{"formula": "a (111) superlattice of perovskite BaTiO3 and BaZrO3", "case": "1 and 1 cation planes in turn, stress-free", "xc": "HSE06 on r2SCAN+rVV10 geometries", "remark": "not checked against measurements", "energy relative to 0.5 perovskite BaTiO3 + 0.5 perovskite BaZrO3 [meV per formula unit]": 0.2}